According to r2SCAN+rVV10, Si-doped t-Hf0.5Zr0.5O2 (P42/nmc, 6.25% Si on cation sites) (clamped to the polar phase's (111) plane at -3% biaxial strain, in its own lowest orientation, one quasi-random Hf15Zr15Si2O64 cell) (remark: the tetragonal cell is distorted, and is tetragonal only on average) has a Q_Bader(Si), mean of 3.31 e, a Q_Bader(Hf), mean of 2.73 e, a Q_Bader(Zr), mean of 2.69 e and a Q_Bader(O), mean of -1.37 e.

According to PBEsol + dilute-defect thermodynamics with r2SCAN vibrations, a gold self-interstitial (Au_i) in AuAl (space group P2_1/m) (Au-Al dumbbell on Al's site, lowest such form found, cell with β = 92°) (remark: not checked against measurements) has a base-10 logarithm of the equilibrium number of defects per lattice site at 400 °C in the stoichiometric compound of -11.3, a log10 of the equilibrium defect site fraction (per lattice site) at 400 °C, 0.2 at.% Al excess of -13.4 and a log10 of the equilibrium defect site fraction (per lattice site) at 400 °C, 0.2 at.% Au excess of -9.2.

According to optB88-vdW//rev-vdW-DF2, NiCl adsorbed at the Ni-terminated (100) face of δ-Ni2Si, with axes b < a < c (remark: the same calculation in rev-vdW-DF2 missed its lab check) has a formation energy referenced to solid Ni and gas-phase HCl and H2 of -1.34 eV.

According to r2SCAN+rVV10, ZrCl4 adsorbed on Cl-terminated Si(111), with one Cl on each top Si atom (coverage 0.87 per nm², intact) (remark: not checked against measurements) has an adsorption energy E_ads (negative = exothermic) of -0.34 eV.